First-principles data

1. Al2B3N6Sc in Cm, no. 8, substitutional tin on the aluminum site (site 2 of 2), 1 of 6 replaced: LDA total spin moment per cell 1 μ_B, largest single-site spin moment (m_max) 0.432 μ_B
2. Al4Ga3InSe8 in P3m1, no. 156, neutral gallium antisite on the selenium site (site 5 of 8), cell size N_atoms = 48: GAM calculated max. energy gap near EF 0.441 eV, calculated HOMO-LUMO gap 0.000 eV
3. Ir2Pt in P-3m1, (0001) surface, 20.0 Å film: HISS (remark: doubtful: it includes the strain energy of another functional's geometry) surface energy 3.29 J/m2
4. CuHfPdPt in I-4m2, no. 119, neutral copper antisite on the platinum site, 32-atom host supercell, chemical potentials taken from the elemental phases: PET-OMat-S (machine-learned potential) E_form 1.68 eV
5. Mg3Pd4Ta in P4/mmm, no. 123: r²SCAN enthalpy of formation -0.59 eV per atom
6. Ti2CoNi2Si4 in P3m1: SevenNet-0 (machine-learned potential) lowest zone-center optical phonon frequency (negative if imaginary) 57.84 1/cm
7. Fr2ScAgCl6 in Fm-3m, (110) surface, 7.3 Å film: HSE06 E_vac − E_VBM 7.66 eV
8. Ag2GaS3 in Cc, no. 9: PET-OMat-S (machine-learned potential) lowest zone-center optical phonon frequency (negative if imaginary) 36.53 1/cm